Formula & Symmetry & System & Method & Remark & Formation energy [eV] \\
\hline
Zr$_{7}$CN$_{6}$ & C2/m & neutral Zr monovacancy (site 1 of 4), 42-atom cell, from the pure elements & hybrid DFT (HSE06) & doubtful: it includes the strain energy of another functional's geometry & 3.32 \\
trititanium aluminide (Ti$_{3}$Al) & I4/mmm & neutral Ti monovacancy (site 1 of 2), 36-atom cell, Ti-rich & DFT (PBEsol) & - & 2.36 \\